Simulation summary

DFT-r2SCAN predicts that trigonal NaSbTeO6 (P-31c, trigonal) has a size of the O NMR quadrupolar coupling CQ of 6.75 MHz and a maximum oxygen nuclear quadrupole resonance (NQR) frequency of 1.80 MHz. DFT-HSE06 gives triclinic C16H20O3 (P-1, triclinic) a theoretical VBM–CBM gap of 2.9 eV.